DFT results

formula; system; method; remark; result
freestanding ZrO2 membrane with (010) faces and 2 cation layers, derived from the polar oIII polymorph (Pca2_1); bulk P along [001], H2O surface density of 2 per 27 Å² on each of the two faces; HSE06 on r2SCAN+rVV10 geometries; "the same calculation in r2SCAN+rVV10 missed its lab check; rough, as the bare film leaves this phase"; energy of adsorption on the initially bare film, per H2O (negative when energetically favoured) -0.991 eV
freestanding HfO2 membrane with (001) faces and 6 cation layers, derived from the polar oIII polymorph (Pca2_1); polarized along c, with F⁻ and H⁺ adsorbed on the positive and negative surfaces respectively, each at a coverage of 1 per 26 Å²; HSE06 on r2SCAN+rVV10 geometries; "not checked against measurements; rough, as the bare film leaves this phase"; E_ads per charge pair put on the faces of the bare film by taking up HF (negative if favourable) -0.596 eV